First-principles data

r2SCAN+rVV10 gives intermetallic LuYPd$_2$Bi$_2$ (P-4m2, tetragonal) a formation energy of -1.01 eV per atom.
PET-MAD, harmonic (on a structure that the potential relaxed and DFT didn't) gives the thallium zinc fluoride Tl$_5$Zn$_2$F$_{13}$ (I4/mmm, tetragonal) a lowest optical phonon at Γ (negative if imaginary) by a learned potential of -53 cm⁻¹, a highest phonon at Γ without the LO shift by a learned potential of 507 cm⁻¹, a lowest phonon among the waves that double the cell (negative if imaginary) by a learned potential of -75 cm⁻¹, a most imaginary phonon (negative, or 0 if there is none) by a learned potential of -75 cm⁻¹ and a top of the phonon spectrum by a learned potential of 510 cm⁻¹.